Computed values

When AlBP₂ (P4̄m2) is calculated with GW (G0W0 from PBE), the calculated energy gap is 1.4 eV. When Ga2PAs (C2/m) is calculated with PBE, the unit-cell parameter a is 13.33 Å, the b lattice parameter is 3.977 Å, the lattice constant c is 6.890 Å, the density ρ is 4.529 g/cm3, the mean nearest-neighbor separation is 2.380 Å and the cell angle beta (conventional cell) is 99.87 degrees.